Calculated properties

When W2SSeTe2 (P3m1, no. 156) (under biaxial strain of +3% in the (0001) plane, other dimensions fixed) is calculated with r2SCAN+D3(BJ), the energy relative to the unstrained cell is 24.66 meV/atom and the mean in-plane stress, positive in tension is 5.671 GPa.
We ran r²SCAN on wurtzite SiGe (-1% uniaxial deformation along [1-100]) and found that its energy relative to the unstrained cell is 1.116 meV/atom and its uniaxial stress, positive in tension is -1.685 GPa.
We ran MACE-MPA-0 (machine-learned potential) on NiFeO2 (C2/m, no. 12) (under biaxial strain of +1% in the (100) plane) (remark: doubtful) and found that its energy relative to the unstrained cell is 1.825 meV/atom and its mean in-plane stress, positive in tension is 2.851 GPa.
We ran PET-OMat-S (machine-learned potential) on α-TeVO4 (P21/c) (+1.5% uniaxial strain along [100]) and found that its energy relative to the unstrained cell is 0.756 meV/atom and its uniaxial stress, positive in tension is 1.206 GPa.